Computed values

Within r²SCAN+rVV10, InMe2(OiPr) adsorbed on α-cristobalite SiO2(101) with 4.9 single silanols per nm² (coverage 0.61 per nm², intact) (remark: at best metastable, as a reacted form is lower in r2SCAN+rVV10) is found to have a net Bader charge of the adsorbate of 0.09 e and an adsorption-induced vacuum level shift of -0.50 eV.